Computed values

We ran r²SCAN on a nearest-neighbor N_O–Liᵢ pair in α-quartz silica (charge 0, atom: N with 2 Si at 1.63 Å and 1 Li at 1.93 Å, part of the defect) and found that its N Bader charge q (ground state) is -2.26 e.

We ran r2SCAN on r2SCAN+rVV10 geometries on a surface N atom (bonded to 3 Al, and to Si of the adsorbate; 0.2 Å above the adsorbate-free surface's top heavy atom) beside reacted SiMe3(NMe2) (split into C4H12NSi (on Al and N) and CH3 (on Al)) on bare AlN(10-10) (coverage 1.08 per nm²) (remark: other products may be lower) and found that its ground-state QTAIM charge of N is -2.38 e and its Bader charge of N with the core hole (hole charge included) is -1.77 e.